First-principles data

Compound, Space group, Method, Remark, Result
trigonal Mn2SrCs3F9, "P-3m1, #164", r²SCAN+U, -, magnetization M 0.00 μB per atom
tetragonal PdBa2O2F2, "I4/mmm, #139", r2SCAN, -, magnetization M 0.02 μB per atom
orthorhombic Sr2Si2O5(OH)2·H2O, "Fdd2, #43", r2SCAN, -, conduction-band effective mass 0.47 m0
monoclinic Fe2Zr3Si4, "C2/m, #12", r2SCAN, -, C11 243 GPa; C12 118 GPa; C13 70.0 GPa; C22 270 GPa; C23 72.6 GPa; C33 287 GPa
monoclinic Au3AgPd6, "P21/m, #11", r2SCAN, -, density of electronic states at εF 0.82 per eV per atom
La2TaPt4Ge3, P-4m2, r2SCAN, -, "CIELAB lightness L* 73; CIELAB a* (+ red, − green) 3; colour coordinate b* -3; C*ab 4"
tetragonal PtPd2Ti, "P4/mmm, #123", r2SCAN, -, Ti-site Vzz 1.06 ×10²¹ V/m²; EFG asymmetry (Ti) 0.00; Ti quadrupolar coupling magnitude 6.31 MHz; highest zero-field quadrupole resonance frequency of the Ti nuclei 1.35 MHz; Pd-site Vzz -7.07 ×10²¹ V/m²; EFG asymmetry (Pd) 0.23
rhombohedral Cr2PbK2O8, "R-3m, #166", r²SCAN shifted to the HSE06 gap, -, "direct optical absorption onset E_onset at 1 μm⁻¹ 3.70 eV; computed excess of the optical onset over the energy gap 0.08 eV; direct optical absorption onset E_onset at 10 μm⁻¹ 3.84 eV; linear absorption coefficient (direct transitions, 589 nm) 0.00 per μm; ideal solar cell efficiency for a 0.5 μm thick absorber with direct absorption only 0.5 %"
tetragonal AlNi3La2Si4, "P-4m2, #115", r2SCAN, -, avg. Bader charge (La) 1.48 e; avg. Bader charge (Ni) -0.68 e; avg. Bader charge (Al) 1.75 e; avg. Bader charge (Si) -0.67 e
tetragonal SbPCl4F6, "P4/n, #85", r²SCAN+SOC, -, SOC-corrected r2SCAN band gap 5.25 eV
monoclinic In2Zn2Au3, "C2/m, #12", r2SCAN, elastically unstable, density 11.8 g/cm3
tetragonal Y5SiSe4, "I4/m, #87", r2SCAN, -, average atomic basin volume of yttrium from Bader analysis 16.1 Å^3; average atomic basin volume of silicon from Bader analysis 34.3 Å^3; average atomic basin volume of selenium from Bader analysis 31.9 Å^3
orthorhombic Al5PdSc6, "Cmmm, #65", r2SCAN, -, reflectance at 450 nm 50 %; reflectance at 550 nm 55 %; reflectance at 633 nm 56 %; reflectance at 650 nm 56 %
tetragonal Pd6HfTe, "P4/mmm, #123", r2SCAN, "metallic, and in good metals electrons carry most of the heat", bulk/shear modulus ratio 3.25; longitudinal sound velocity 4.27 km/s; transverse acoustic velocity 1.99 km/s; average sound velocity 2.24 km/s; Debye temperature 263 K; glass limit of κ_lat 0.71 W/(m·K)
rhombohedral GaPd4Sc2Y, "R-3m, #166", r2SCAN, -, V/N 18.1 Å³/atom
rhombohedral Mg3LaRb2F12, "R-3m, #166", r2SCAN, -, magnetization M 0.06 μB per atom